Compound, Symmetry, Case, Method, Isotropic ¹⁷O hyperfine coupling a [MHz], Axial ¹⁷O hyperfine coupling b (A∥ = a + 2b) [MHz], Quadrupole coupling eQVzz/h of ¹⁷O [MHz], Net spin on the atom (in its Voronoi cell) [electrons]
alpha-quartz silicon dioxide, P3_221, "Ge_Si–C_O, charge 0, spin 1, about C1 symmetry, nucleus: O with 2 Si at 1.61 to 1.62 Å, 2.75 Å from the atom with the most spin", PBEsol on HSE06 geometries, -12.1, -2.55, -4.81, 0.040